Computed values

Within PBEsol, Pt$_{4}$Bi$_{3}$SbSe$_{4}$ (Cm) is found to have an energy relative to the composition-weighted average of PtSbSe and PtBiSe in their Pmn21 forms of -2.736 meV atom⁻¹.